Calculations on the (0001) surface of V2Ru [P-3m1, No. 164] (13.3 Å thick film) with r2SCAN yield a workfunction of 3.97 eV.

Calculations on the (001) surface of TaNb5Mo6 [Immm, No. 71] (13.5 Å thick film) with vdW-DF3-opt1 yield a workfunction of 4.68 eV.

Calculations on the (110) surface of NbRhCoGa [F-43m, No. 216] (4.3 Å thick film) with r2SCAN yield a workfunction of 4.38 eV.

Calculations on the (110) surface of Zr2Sn [I4/mmm, No. 139] (13.1 Å thick film) with r2SCAN yield a workfunction of 4.14 eV.

With r2SCAN, we obtain for the (010) surface of TiV4Cr [C2/m, No. 12] (10.4 Å thick film) a workfunction of 4.63 eV.

With BEEF-vdW, we obtain for the (110) surface of AgCu3 [P4/mmm, No. 123] (7.6 Å thick film) a workfunction of 4.56 eV.

Calculations on the (11-20) surface of VHfNbC3 [P3m1, No. 156] (9.4 Å thick film) with r²SCAN+rVV10+SOC yield a workfunction of 3.71 eV.

Calculations on the (100) surface of U3O8 [Cmmm] (6.9 Å film) with PBEsol (remark: doubtful) yield a workfunction of 4.62 eV.

With rev-vdW-DF2, we obtain for the (100) surface of TiV2N [P4/nmm, No. 129] (9.0 Å thick film) a workfunction of 3.80 eV.

Calculations on the (110) surface of Zr2MoAu [P4/mmm] (9.6 Å film) with r²SCAN+SOC yield a workfunction of 4.16 eV.

Calculations on Pb substituting for Sb in a sheet of ScSbSe3 (1 in 4) with LDA (remark: doubtful) yield a workfunction of 6.06 eV.

Calculations on the (100) surface of PuMn2Si2 [I4/mmm] (5.7 Å film) with PBEsol+SOC yield a workfunction of 3.75 eV.

With HSE06, we obtain for the (100) surface of SrRhNiGa2 [I-4m2, No. 119] (4.1 Å thick film) (remark: doubtful) a workfunction of 3.40 eV.

Calculations on the (10-11) surface of Au2AgSn4 [R-3m, No. 166] (11.6 Å thick film) with LDA yield a workfunction of 4.36 eV.

Calculations on the (110) surface of Y2CuGa [Fm-3m, No. 225] (12.3 Å thick film) with HSE06 yield a workfunction of 3.54 eV.

With r²SCAN+SOC, we obtain for the (10-10) surface of LaPdSn [P-62m] (6.6 Å film) a workfunction of 2.69 eV.

With HSE06, we obtain for the (110) surface of Ba2Ir3O8 [C2/m, No. 12] (16.7 Å thick film) a workfunction of 3.58 eV.

Calculations on the (110) surface of ordered InP0.5As0.5 [P4/mmm, No. 123] (11.1 Å thick film) with r2SCAN yield a workfunction of 4.77 eV.

With HISS, we obtain for the (100) surface of HfNb4N5 [I4/m] (3.5 Å film) a workfunction of 3.48 eV.

Calculations on the (11-20) surface of BaSrPt [P3m1, No. 156] (11.0 Å thick film) with rev-vdW-DF2 yield a workfunction of 2.73 eV.

Calculations on the (110) surface of WIrCo2 [Cmcm, No. 63] (9.1 Å thick film) with r²SCAN+rVV10 yield a workfunction of 5.09 eV.

Calculations on a (110) film of PdAu8 (~12 Å thick ({100} of the parent cubic lattice), outermost Au replaced by Li) with r2SCAN yield a workfunction of 2.73 eV.

With HSE06, we obtain for the (10-10) surface of Au3Bi5Sb [P31m] (5.9 Å film) (remark: doubtful) a workfunction of 4.07 eV.

Calculations on a (100) film of PdAuSn6Sb2 (approximately 12 Å thick, indexed in the unit cell of the ordered structure) with r2SCAN yield a workfunction of 4.21 eV.